When the second transition state in the aqueous cleavage of the Si-N bond of Si(NH2)2F-NHSiH3 (a cluster model of silicon nitride) by acid hydrolysis with H3O⁺ (1 further explicit water, etchant at 1 mol/L, associative path; at this point: 2 H transfers) is calculated with ωB97M-V/SMD//B3LYP-D4, the Wiberg bond index of the Si–N bond to the leaving group is 0.82, the intrinsic atomic orbital partial charge on the central silicon atom is 1.81 e and the intrinsic atomic orbital (IAO) charge of the departing nitrogen is -1.17 e.
When the reaction HF(g) → HF(surface, split or whole) on F-terminated α-cristobalite SiO₂(101) surface (4.9 F/nm²) after adsorption of 0.6 HF molecules per nm² (cell area 1.63 nm²) is calculated with rev-vdW-DF2//r2SCAN+rVV10 (remark: not checked against measurements; a rebuilt layer, which a real surface needn't reach), the average reaction energy from zero to this coverage is -0.39 eV.
When an F atom (bonded to Xe, and to Hf of the surface) of intact adsorbed XeF2 on (1̄11)-oriented monoclinic HfO₂ after surface hydroxylation (2.3 × 10¹⁴ terminal and 2.3 × 10¹⁴ bridging OH groups/cm²) (at a coverage of 0.76/nm²) is calculated with PBEsol ΔSCF on r2SCAN+rVV10 geometries (remark: its lab check passed, but had no case like this; at best metastable, as a reacted form is lower; less sure, as electrons probably drifted into a level that the hole pulls down), the binding energy Eb of the fluorine 1s level with respect to the vacuum level of the surface without adsorbates (calibrated to one measured line) is 690.57 eV.
We ran ωB97M(2)//PBE0-D3(BJ) on the gas-phase reaction SiF3(OiPr) → SiF2(OiPr) + F and found that its bond dissociation energy at 298 K (as an enthalpy) is 678.7 kJ mol⁻¹.
When gaseous AlH2(SiH3)⁺ (doublet, cation of: dihydrido(silyl)aluminium) is calculated with ωB97X-D3(BJ), the Hirshfeld charge of the aluminum atom is 0.73 e, the Hirshfeld charge q per single-atom H ligand on the central Al is -0.07 e, the Hirshfeld charge on SiH3 is 0.42 e, the Hirshfeld spin population on the Al atom is 0.30, the Hirshfeld spin on each terminal H bound directly to the central Al is 0.05 and the integrated Hirshfeld spin density on the silyl group is 0.60.
We ran RPBE + transition-state theory with r2SCAN vibrations on Ni_Si-V_Si pair in nickel silicide NiSi (Pnma) (remark: the same calculation in r2SCAN missed its lab check on diffusion in compounds; its lowest form is Ni vacancy plus 2 × Ni on Si's site) and found that its lg D of the migrating defect in the [010] direction (b axis), D in cm² s⁻¹, 300 °C is -9.0.
When the removal of one surface atom as GaCl3(g) on hydroxyl-covered β-Ga₂O₃(010) (5.8 bridging and 5.8 terminal OH/nm²) after OH-to-Cl ligand exchange at 8.7 sites/nm² (cell area 1.37 nm²) is calculated with RPBE//r2SCAN+rVV10 (remark: not checked against measurements; a rebuilt layer, which a real surface needn't reach; an upper bound), the E_removal (easiest site found, any ligands from the surface) is 0.15 eV.
We ran PBE0-D3(BJ)/SMD//B3LYP-D4 on the aqueous cleavage of the Si-F bond of Si(OH)3-F by water (helped by F⁻) (3 further explicit waters, etchant at 1 mol/L, associative path) (remark: this method missed its lab check) and found that its reactant-complex free energy at 25 °C, referenced to the free reactants is -6.1 kJ mol⁻¹, its first transition-state free energy referenced to the reactants at infinite separation (silicon–oxygen bond formation, 25 °C) is 34.0 kJ mol⁻¹, its ΔG of the first intermediate (adduct) vs. separated reactants at 25 °C is 29.6 kJ mol⁻¹, its ΔG of the second intermediate vs. separated reactants (adduct, 25 °C) is 32.7 kJ mol⁻¹, its relative Gibbs energy of TS3 (Si-F scission and H transfer, 25 °C, separated reactants = 0) is 53.9 kJ mol⁻¹ and its Gibbs free energy of the product complex relative to the separated reactants at 25 °C is 11.2 kJ mol⁻¹.
We ran r2SCAN with half a core hole on an O atom (neighbours Ga at 1.84 Å (which has 4 O), Zn at 1.98 Å (4 O), In at 2.17 Å (5 O), Ga at 2.27 Å (5 O)) in low-density a-InGaZnO₄ model with ρ = 5.53 g·cm⁻³ (quenched, defect-free, sample ID 1, 1 eV broadening applied, energy calibrant: measured ZnO peak) (remark: such values missed their lab check; a learned potential made the glass) and found that its rising-edge energy at 0.25 Mb in the O K-edge absorption spectrum is 532.37 eV, its E_centroid (O K-edge XAS, 528–548 eV) is 539.29 eV, its 1st peak energy in O K-XANES (of 3 peaks) is 534.7 eV, its hν at the 2nd of 3 O K-edge absorption maxima is 538.8 eV and its energy of the 3rd of 3 absorption maxima at the oxygen K edge is 542.7 eV.
We ran transition-state theory on r2SCAN+rVV10 on one Ne atom in a-SiN:H with 20 at.% H (Si₄₄N₆₂H₂₆ model) (remark: not checked against measurements; the glass is a bond-switching model; uncertain by an order of magnitude or more; a real film may be far more permeable; in some cells the barrier is only a lower bound for its path, or the top is approximate, as no saddle converged) and found that its base-10 logarithm of the dilute-gas permeability P in mol/(m s Pa) at 25 °C, median across 5 cells is -33.7, its base-10 logarithm of the dilute-gas permeability P in mol/(m s Pa) at 200 °C, median across 5 cells is -26.4 and its base-10 logarithm of the dilute-gas permeability P in mol/(m s Pa) at 400 °C, median across 5 cells is -22.7.
We ran PBE0-D3(BJ) on gaseous [CdCl2]2 and found that its molecular dipole is 0.02 D, its E(HOMO) is -8.75 eV, its computed HOMO/LUMO gap, ΔEH-L is 6.16 eV, its vibrational zero-point energy is 12.3 kJ mol⁻¹, its standard-state entropy at 298 K is 436 J/(mol K) and its harmonic wavenumber of the strongest infrared band is 369 cm⁻¹.
We ran harmonic transition-state theory on RPBE//rev-vdW-DF2 on the reaction Si(CH3)2(N(CH3)2)* → N(CH3)2* + Si(CH3)2* on W(110) and found that its 200 °C forward rate constant, log10(k/s⁻¹) is 7.6, its 300 °C forward rate constant, log10(k/s⁻¹) is 8.7, its 400 °C forward rate constant, log10(k/s⁻¹) is 9.4 and its log10(k_rev/s⁻¹) at 300 °C, per site at unit coverages is 5.3.